First-principles data

* intermetallic BaMg₁₂ [I4/mmm]: r2SCAN+rVV10 volume per atom 25.4 Å³ per atom
* bismuth scandium selenide (BiScSe₃) [Pnma]: r2SCAN+rVV10 compression modulus 40 GPa
* ordered Sc₀.₂₅In₀.₇₅N [Cm]: DD-RSH-CAM with spin-orbit coupling calculated DD-RSH-CAM minimum direct gap minus fundamental gap 0.00 eV
* LiNbO3-type ZnSnO3 [R3c], (11-20) surface: the study of adsorption in HSE06 (starting from r2SCAN+rVV10's structures) (remark: at this coverage) HSE06 ΔE_ads(H) -0.82 eV